Simulation summary

Within PBEsol + Landauer transport, B at the Σ13 (320)[001] symmetric tilt grain boundary in fcc Cu (interstitial, 4.34 solute atoms per nm²) (remark: the same calculation in r2SCAN missed its lab check on pure metals' clean boundaries; may not be converged) is found to have a specific resistance added to the clean boundary's of 0.203 fΩ m², a specific resistance of 0.319 fΩ m², a mean electron reflection probability of 27.1 % and a Landauer conductance per area of 0.8501 ×10¹⁵ S/m².
Si at the Σ3 (110) twist grain boundary in bcc W (substituting for W, 1.17 solute atoms per nm²) was studied in r²SCAN + Landauer transport (remark: this method missed its lab check on pure metals' clean boundaries; the functionals differ widely on the added resistance; may not be converged), where its specific resistance added to the clean boundary's equals 0.1 fΩ m², its specific resistance equals 1.61 fΩ m², its mean electron reflection probability equals 56.4 % and its Landauer conductance per area equals 0.3502 ×10¹⁵ S/m².
L12 Al<sub>3</sub>Sc Σ5 (310)[001] STGB containing Mg substituted for Sc (number of solute atoms per unit GB area = 0.95 nm⁻²) was studied in LAK + Landauer transport (remark: the same calculation in r2SCAN missed its lab check on pure metals' clean boundaries; may not be converged), where its specific resistance added to the clean boundary's equals -0.040 fΩ m², its specific resistance equals 1.77 fΩ m², its mean electron reflection probability equals 50.5 % and its Landauer conductance per area equals 0.2857 ×10¹⁵ S/m².
O at the Σ11 (113)[1-10] symmetric tilt grain boundary in fcc Al (interstitial, 2.52 solute atoms per nm²) was studied in LAK + Landauer transport (remark: the same calculation in r2SCAN missed its lab check on pure metals' clean boundaries; may not be converged), where its specific resistance added to the clean boundary's equals 0.090 fΩ m², its specific resistance equals 0.451 fΩ m², its mean electron reflection probability equals 38.9 % and its Landauer conductance per area equals 0.8627 ×10¹⁵ S/m².